Mn<sub>3</sub>Co in Pm-3m
functional: DFT (LDA)
remark: doubtful
near-Fermi-level density of states (DOS, window half-width ≈ 0.4 eV): 1.376 states/eV per atom

Nb<sub>2</sub>WPt in Immm
functional: AM05
near-Fermi-level density of states (DOS, window half-width ≈ 0.4 eV): 1.002 states/eV per atom

Sn<sub>5</sub>GeC<sub>4</sub> in Imm2
functional: LAK
near-Fermi-level density of states (DOS, window half-width ≈ 0.4 eV): 0.079 states/eV per atom

Co2MnNiB2 in Fmm2
functional: AM05
near-Fermi-level density of states (DOS, window half-width ≈ 0.4 eV): 0.855 states/eV per atom
DOS spin polarization near E<sub>F</sub>: -33.34 %
maximum atom-resolved spin moment: 2.614 Bohr magnetons